Computed values

RuPtNiAl3 (P4mm) by DFT-HSE06 (remark: doubtful: it includes the strain energy of another functional's geometry) -> formation energy per atom -0.96 eV per atom
AlAuHf (F-43m, cubic) by OFR2 -> formation energy per atom -0.58 eV per atom
Co2CuZr2 (Immm, orthorhombic) by AM05 (remark: doubtful: it includes the strain energy of another functional's geometry) -> formation energy per atom -0.29 eV per atom
LaRhSi (P4/nmm, tetragonal) by DFT-HSE06 (remark: doubtful: it relaxed to a cell whose proportions differ from the given one's by over 8%) -> formation energy per atom -1.15 eV per atom
BaAg2AlSn (Imm2) by r²SCAN+SOC -> formation energy per atom -0.33 eV per atom
AcK2LaTe4 (P2/m, monoclinic) by DFT-r2SCAN -> formation energy per atom -1.77 eV per atom
CuNa2RbS2 (I4/mmm, tetragonal) by PBEsol+D3(BJ) -> formation energy per atom -0.93 eV per atom
Ge2Ta (I4/mcm, tetragonal) by vdW-DF3-opt2 -> formation energy per atom -0.02 eV per atom
CuRh2Si2 (P4/mbm, tetragonal) by DFT-HSE06 -> formation energy per atom -0.75 eV per atom
CaRh2Sc (P4/mmm, tetragonal) by PET-OMat-S (machine-learned potential) -> formation energy per atom -0.66 eV per atom
CsI2O6Rb (Pm, monoclinic) by DFT-HSE06 -> formation energy per atom -0.88 eV per atom
CoNi2Ge3 (P4/mmm) by DFT-r2SCAN -> formation energy per atom 0.07 eV per atom
Mg3STe3Zn (R3m, rhombohedral) by TPSS (remark: doubtful: it includes the strain energy of another functional's geometry) -> formation energy per atom -0.88 eV per atom
Ag2CaZr2 (I4/mmm, tetragonal) by rev-vdW-DF2 -> formation energy per atom 0.04 eV per atom
K2Na2SeTe (P4mm, tetragonal) by MS-PBEl -> formation energy per atom -1.09 eV per atom
CdMg4S5 (I-4m2, tetragonal) by DFT-r2SCAN -> formation energy per atom -1.50 eV per atom